When delta-AuSn is calculated with r2SCAN+rVV10, the D_calc is 11.59 g cm⁻³, the energy above the lowest-energy combination of other phases is -42 meV/atom, the cohesive energy E_c is 3.78 eV atom⁻¹ and the density of states at the Fermi level is 0.32 per eV per atom. Experimentally, it has a density of 11.74 g/cm³ (δ, NiAs type).
We ran r2SCAN+rVV10, for its lowest face on NaDyO2 (C2/c) (remark: 4f levels left out) and found that its surface energy γ is 0.99 J/m^2 and its ionisation potential (IP) of the facet is 4.44 eV.
We ran DFT (r2SCAN) on orthorhombic LaMn2AsN (No. 63) and found that its D_calc is 6.77 g cm⁻³, its energy above the lowest-energy combination of other phases is 15 meV/atom, its cohesive energy E_c is 4.63 eV atom⁻¹ and its density of states at the Fermi level is 0.41 per eV per atom.
We ran r2SCAN+rVV10 on Cs3Al2H3F6 (P63/mmc) and found that its D_calc is 3.76 g cm⁻³ and its energy above the lowest-energy combination of other phases is 13 meV/atom.
We ran HSEsol on LaNiF6 (R-3) and found that its maximum on-site magnetic moment is 2.27 μB, its saturation magnetic polarisation J_s is 0.00 T and its FM stabilisation energy against the most favourable competing order is -2 meV per magnetic atom.
When triclinic TlGa7Br8Cl8 (No. 1) is calculated with rev-vdW-DF2, the net spin moment is 0.00 μB/atom.
We ran DFT (r2SCAN) on the (110) face of tau-manganese aluminum (No. 123) and found that its E_vac − E_F is 4.56 eV.
We ran DFT (r2SCAN) on monoclinic Cu3Cd2Zn2Al3Te8Se2 (No. 5) and found that its G-modulus is 23 GPa and its Young's modulus is 60 GPa.